Computed values

low-density non-crystalline InGaZnO4 (mass density 4.75 g/cm³), Zn atom (neighbours O at 1.92, 1.97 and 2.03 Å; nearest metal Ga at 2.87 Å; 3.82 Å from the defect) at an O vacancy holding one H (charge 0; as H on metal; the missing O was bonded to 1 Ga and 3 Zn; nearest metals Ga at 1.6 Å, Zn at 1.8 Å, Zn at 2.2 Å, Zn at 3.7 Å and Zn at 3.8 Å)
functional: r2SCAN
remark: a learned potential made the glass; this form is never the stable one in HSE06
l = 0 component of the spin population in the atom's PAW augmentation sphere: 0.029 electrons
p component of the local spin magnetization in the PAW sphere: 0.033 electrons
n_d↑ − n_d↓ in the atom's PAW sphere: 0.017 electrons